Formula & Space group & Case & Theory & Remark & Result \\
\hline
ZnInGaO$_{4}$ & R3m & point defect Ca$_{\mathrm{Ga}}$ & DD-RSH-CAM & a lower state may be missing; this method missed its lab check on levels & FWHM at 300 K of the luminescence from electron capture by a centre of charge 0 0.68 eV \\
methylated amorphous SiO$_{2}$ as a model for SiOCH, with 2.8 Si–CH$_{3}$ nm⁻² and 1.4 OH nm⁻² & - & reaction Ru(tmm)(CO)3 → Ru(tmm)(CO)2* + CO (Ru(tmm)(CO)3 = tricarbonyl(trimethylenemethane)ruthenium) at a full inhibitor layer of acetic acid (bound by AcOH + OH* → C2H3O2* + H2O; 0.7 per nm²), 1.45 nm² periodic slab model & optB88-vdW//r2SCAN+rVV10 & not checked against measurements; one patch of a glass that a learned potential made; the slab may have a lower form & energy of the adsorbed products relative to the separated reactants 0.70 eV; energy of the separated products relative to the separated reactants 0.90 eV \\